DFT results

Calculations on a Ga atom (with a share of the trapped electrons; neighbours O at 1.87, 1.90 and 1.91 Å; nearest metal Ga at 2.41 Å; 2.29 Å from the defect) at interstitial H (charge -1; as a hydroxyl; nearest metals Ga at 2.3 Å, Zn at 2.5 Å, Ga at 2.7 Å, Zn at 2.8 Å and Ga at 2.9 Å) in amorphous gallium zinc oxide with an atomic Ga:Zn ratio of 2:1 with r2SCAN meta-GGA (remark: not checked against measurements; a learned potential made the glass; metals trap two of the electrons; without the cell's charged background, about 0.2 eV higher per unit of positive charge; with the core hole its sign may differ) yield a Ga 1s binding energy shift without final-state effects, relative to the Ga average in the defect-free film of -0.28 eV and a defect-induced initial-state shift in the Ga 1s binding energy of the same atom of -0.23 eV.